{"compound": "FeRb3S3", "space_group": "Cmce, orthorhombic", "method": "r2SCAN+rVV10", "remark": "has imaginary modes", "highest phonon frequency [cm-1]": 379, "highest longitudinal phonon frequency at gamma [cm-1]": 379}